Computed values

Compound & Space group & Case & Theory & Result \\
\hline
Ta3Mo5 & I4/mmm & - & DFT-HSE06 & density of states within about 0.2 eV of the Fermi level 0.428 states/eV per atom \\
Ta11Ru & Immm & (001) surface, 20.6 Å film & DFT-r2SCAN & density of states within about 0.2 eV of the Fermi level 0.989 states/eV per atom \\
CaLa$_{2}$Te$_{3}$ & - & (10$\bar{1}$0) surface slab, about 12 Å thick ({211} on the underlying cubic axes), with Y for the outermost La & DFT-PBEsol & density of states within about 0.2 eV of the Fermi level 0.792 states/eV per atom \\
AgCuZn$_{2}$ & I$\bar{4}$m2 & - & DFT-PBEsol & density of states within about 0.2 eV of the Fermi level 0.230 states/eV per atom; mean Fermi velocity 12.01 10⁵ m/s; shear modulus (Hill average) 26.96 GPa; Young's modulus (Hill average) 75.38 GPa; elastic constant C11 142.4 GPa; elastic constant C12 139.9 GPa \\
Mg$_{3}$Ir$_{2}$Ag & P4/mmm & (110) facet, 9.0 Å film & DFT-r2SCAN & density of states within about 0.2 eV of the Fermi level 0.415 states/eV per atom \\
CoPdZn$_{2}$ & P4/mmm & (110) facet, 4.1 Å film & DFT-r2SCAN & density of states within about 0.2 eV of the Fermi level 0.424 states/eV per atom; spin polarisation near the Fermi level -13.14 %; largest spin moment on one atom 1.937 μB \\
ScHfP2 & R-3m & (10-10) surface, 4.2 Å film & DFT-r2SCAN & density of states within about 0.2 eV of the Fermi level 0.471 states/eV per atom \\
HfRhPtIn & I$\bar{4}$m2 & - & DFT-HSE06 & density of states within about 0.2 eV of the Fermi level 0.142 states/eV per atom \\